DFT results

1. Ge_In near the a-Al2O3/bixbyite In2O3(001) interface, in bixbyite In2O3, 3.7 Å from interface 1: DFT (r2SCAN) (remark: one site in one model; shallow levels aren't counted) stable charge state across the band gap of bixbyite In2O3 1 e
2. aluminium nitride (AlN) (space group P63mc), ordered alloy with germanium at a site fraction x = 1/8 on the aluminum sublattice, B4 parent lattice, cell formula Al7GeN8, cell symmetry P3m1, total charge 0, shear plane (10-10), shear direction [-12-10], all other stresses zero: DFT (r2SCAN) (remark: run without spin, though a magnetic state lies lower at the highest stress) relative change in shear-plane spacing at 1.4% shear strain 0.2 %, relative change in shear-plane spacing at 2.4% shear strain 0.3 %, relative change in shear-plane spacing at 3.5% shear strain 0.4 %, relative change in shear-plane spacing at 7% shear strain 0.7 %, relative change in shear-plane spacing at 10.5% shear strain 1.2 %, relative change in shear-plane spacing at 14% shear strain 1.8 %